Compound, Space group, System, Method, Remark, Result
Ta3N5 with an amorphous structure, -, "one He atom, at one cell's bottleneck, in a ring of 5 Ta and 5 N atoms, centred 1.65 Å from the nearest atom of the undisturbed glass, closest contact He to Ta 2.02 Å, at the transition state", r²SCAN+rVV10, a learned potential made the glass; bonds of the glass change, Bader atomic charge Q(He) -0.06 e; max. atomic displ. (host atoms) 0.39 Å; ΔE_strain of the amorphous host 0.36 eV
ScAl, Pm-3m, "He trapped at a vacancy of Sc, He next to 8 Al and 6 Sc", r2SCAN, -, partial charge on helium from Bader analysis -0.11 e; QTAIM atomic basin volume of He 6.4 Å3
TiSi, Pnma, "He trapped at a vacancy of Si, He next to 3 Ti", r2SCAN, -, partial charge on helium from Bader analysis -0.13 e; QTAIM atomic basin volume of He 5.6 Å3